Simulation summary

r2SCAN run on diffusion of the Co self-interstitial along the Σ11 (113)[1-10] symmetric tilt grain boundary in fluorite CoSi2 (remark: not checked against measurements) finished: [1-10] migration barrier = 2.15 eV
PBEsol run on Ta vacancy on CuAl2-structured Ta2Si(211) with Si termination, without surface reconstruction (remark: the same calculation in r2SCAN missed its lab check on pure metals' adatoms; another, rearranged cut of this plane is lower; this ideal face wouldn't be stable in equilibrium) finished: energy barrier to migration parallel to [-111] = 1.66 eV, total activation energy of diffusion (E_form + E_mig) in the [-111] direction, stoichiometric crystal at 300 °C = 1.89 eV, energy barrier to migration at right angles to [-111] = 3.17 eV, Q⊥ (E_f + Em) for diffusion perpendicular to [-111], stoichiometric crystal at 300 °C = 3.41 eV
RPBE run on MnP-type NiSi, migration of the Ag_Ni–V_Ni pair, path: the lowest for long-range travel (remark: not checked against measurements) finished: barrier height for migration = 2.38 eV
RPBE on r2SCAN geometries run on NbB2 (space group P6/mmm), Co migration by the interstitial mechanism (remark: not checked against measurements) finished: barrier to migration parallel to the (001) plane = 2.21 eV, migration energy for three-dimensional diffusion = 2.53 eV, E_sol of Co at the highest saddle point (μ_Co = E_bulk) = 6.60 eV, relative energy of the true interstitial configuration, referenced to the most stable configuration with the atom on a host site = 2.16 eV, Em for the direct interstitial mechanism, solute never residing on a host site = 0.05 eV
HSE06 run on monoclinic ZrO2, migration of the Be interstitial, path: the lowest for long-range travel along one line, charge +2 (remark: not checked against measurements) finished: barrier height for migration = 0.57 eV, volume of migration, defined as +∂Em/∂p = 2.7 Å3, biaxial strain sensitivity of the activation energy for migration, (001) plane, tension positive = 6 meV/%, strain sensitivity of the diffusion (migration) barrier, ∂Em/∂ε, uniaxial stress along [100], tension positive = -33 meV/%
r2SCAN run on Li adatom on L12 Al3Li(111) (Al/Li-terminated), surface atoms displaced to the lowest-energy structure found in the as-cut cell (remark: this method missed its lab check on pure metals' adatoms; this form of the face wouldn't be stable in equilibrium) finished: energy barrier to migration parallel to [10-1] = 0.30 eV, energy barrier to migration at right angles to [10-1] = 0.30 eV
PBEsol run on polar orthorhombic HfO2 (space group Pca21, no. 29), migration of the Ag interstitial, path: the lowest for long-range travel along one line, charge +1 (remark: not checked against measurements) finished: barrier height for migration = 1.17 eV
RPBE run on fcc Ir (space group Fm-3m), Ge migration by the vacancy mechanism, path: the lowest for long-range travel, on Ir's site, paired with a vacancy of Ir finished: barrier height for migration = 2.06 eV
PBEsol run on β-Ga2O3, migration of the Cu interstitial, path: the lowest for long-range travel along one line, charge +1 (remark: not checked against measurements) finished: barrier height for migration = 0.21 eV, volume of migration, defined as +∂Em/∂p = -0.3 Å3, biaxial strain sensitivity of the activation energy for migration, (001) plane, tension positive = 8 meV/%, strain sensitivity of the diffusion (migration) barrier, ∂Em/∂ε, uniaxial stress along [100], tension positive = -3 meV/%
RPBE run on the Y vacancy on Al/Y-terminated D019 Al3Y(10-10), ideal cut, lowest-energy termination (remark: the same calculation in r2SCAN missed its lab check on pure metals' adatoms; a lower path may exist) finished: energy barrier to migration parallel to [001] = 2.17 eV, total activation energy of diffusion (E_form + E_mig) in the [001] direction, stoichiometric crystal at 300 °C = 2.86 eV
optB86b-vdW on r2SCAN geometries run on TiN (space group Fm-3m, no. 225), Pd diffusion by exchange with a vacancy, substitutional on the N site, paired with V_N (remark: not checked against measurements; activation energies built on it missed their lab check) finished: migration energy for three-dimensional diffusion = 3.52 eV, peak energy of the highest impurity–vacancy exchange step, measured from the most strongly bound impurity–vacancy pair = 1.75 eV
HSE06 run on sapphire (Al2O3), migration of the F interstitial, path: the lowest for long-range travel, charge -1 (remark: not checked against measurements) finished: barrier height for migration = 2.36 eV, volume of migration, defined as +∂Em/∂p = 3.1 Å3, biaxial strain sensitivity of the activation energy for migration, (001) plane, tension positive = -42 meV/%, lowest (signed) strain coefficient of the migration energy among orientations, under uniaxial tension along [100] = -15 meV/%, (∂Em/∂ε)_max over orientations, uniaxial stress along [100], tension positive = -14 meV/%
r2SCAN run on ZrAl (space group Cmcm, no. 63), Zr vacancy (V_Zr) (remark: this method missed its lab check on diffusion in compounds; its lowest form is Al vacancy plus Al on Zr's site; uses lower magnetic states in which it wasn't relaxed) finished: migration barrier along the a axis = 1.70 eV, sum of defect formation energy and migration barrier along a, stoichiometric crystal at 300 °C = 4.65 eV, Em (∥ a) from the lowest metastable minimum on the path = 1.59 eV, migration barrier along b = 2.34 eV, b-axis diffusion activation energy, E_f + Em, stoichiometric crystal at 300 °C = 5.30 eV, migration energy along b, referenced to the lowest-energy metastable state on the migration path = 2.23 eV
RPBE run on Ru, vacancy-mediated vanadium diffusion on the Ru sublattice, path: the lowest for long-range travel finished: barrier height for migration = 1.88 eV
RPBE run on Mo (space group Im-3m, no. 229), Mo vacancy (V_Mo), bigger simulation cell, 250 atomic sites (remark: the same calculation in r2SCAN missed its lab check on diffusion in compounds, but not in pure metals) finished: barrier height for migration = 1.20 eV
r2SCAN run on Ti2AlC (space group P63/mmc, no. 194), Co diffusion by exchange with a vacancy, substitutional on the Al site, paired with V_Al (remark: not checked against measurements; a lower path may be missing; activation energies built on it missed their lab check) finished: barrier to migration parallel to the (001) plane = 0.93 eV, peak energy of the highest impurity–vacancy exchange step, measured from the most strongly bound impurity–vacancy pair = 0.47 eV
PBEsol run on cubic Y2O3 (space group Ia-3), Cl migration by the vacancy mechanism, path: the lowest for long-range travel, on O's site, paired with a vacancy of O, charge +3 (remark: not checked against measurements) finished: barrier height for migration = 1.68 eV
PBEsol on r2SCAN geometries run on Zr (space group P63/mmc, no. 194), migration of the Ni interstitial (remark: not checked against measurements; activation energies built on it missed their lab check) finished: migration energy for three-dimensional diffusion = 0.27 eV
r2SCAN run on RhSi (space group P213), interstitial Si (remark: this method missed its lab check on diffusion in compounds; its lowest form is Si on Rh's site plus Rh interstitial) finished: barrier height for migration = 0.72 eV, activation energy for diffusion (formation + migration), stoichiometric crystal at 300 °C = 5.63 eV, migration barrier relative to the lowest metastable state along the path = 0.09 eV
RPBE run on adsorbed Si atom on C40 TaSi2(10-10) with Si termination, surface atoms displaced to the lowest-energy structure found in the as-cut cell (remark: the same calculation in r2SCAN missed its lab check on pure metals' adatoms; its lowest form is Si vacancy plus 2 × Si adatom; a lower path may exist; this form of the face wouldn't be stable in equilibrium) finished: energy barrier to migration parallel to [010] = 1.23 eV, ETS − E(lowest metastable state) on the migration path along [010] = 0.72 eV, energy barrier to migration at right angles to [010] = 1.27 eV, diffusion barrier across [010] measured from the lowest-energy metastable state on the pathway = 0.76 eV
PBEsol on r2SCAN geometries run on MoC (space group P-6m2), Al migration by the vacancy mechanism, on C's site, paired with a vacancy of C (remark: not checked against measurements; an upper bound; activation energies built on it missed their lab check) finished: barrier to migration parallel to the (001) plane = 2.22 eV, upper-bound activation energy for migration in three dimensions = 4.94 eV, peak energy of the highest impurity–vacancy exchange step, measured from the most strongly bound impurity–vacancy pair = 0.91 eV
r2SCAN run on HfSi (space group Pnma, no. 62), Hf vacancy (V_Hf) (remark: this method missed its lab check on diffusion in compounds) finished: migration barrier along b = 3.42 eV, b-axis diffusion activation energy, E_f + Em, stoichiometric crystal at 300 °C = 5.67 eV
PBEsol run on alpha-quartz SiO2 (space group P3221, no. 154), migration of the Ga interstitial, path: the lowest for long-range travel along one line, charge +3 (remark: not checked against measurements) finished: barrier height for migration = 0.16 eV
optB86b-vdW on r2SCAN geometries run on Mo2N (space group I41/amd, no. 141), migration of the Al interstitial (remark: not checked against measurements; the host's order may not be its lowest; the perfect host can distort, which makes this less sure; a lower, rearranged form of the interstitial may be missing; a lower, disordered structure isn't counted) finished: migration energy for three-dimensional diffusion = 0.67 eV, E_sol of Al at the highest saddle point (μ_Al = E_bulk) = 5.45 eV, relative energy of the true interstitial configuration, referenced to the most stable configuration with the atom on a host site = 0.00 eV, Em for the direct interstitial mechanism, solute never residing on a host site = 0.67 eV